DFT results

## NiGeSi$_{2}$ (P-3m1, #164)
r²SCAN+rVV10 results
largest principal plasma frequency: 3.70 eV
largest minus smallest principal plasma frequency: 2.99 eV

## SrH (P4/nmm, #129)
vdW-DF3-opt2 results
net spin moment: 0.0 μ_B/atom

## CaCl2-type CaBr2 (Pnnm)
HSE06 results
computed E$_{g}$: 5.9 eV

## AcGe$_{3}$ (P6$_{3}$/mmc, #194)
r2SCAN results
bulk resistivity at room temperature: 32 μΩ cm